Calculated properties

* Co$_{4}$Ni (Immm), +2.4% equibiaxial strain in (100), other strain components zero: LDA theoretical band gap 0.00 eV
* OTeZr (P4/nmm): SOGGA11-X theoretical band gap 2.99 eV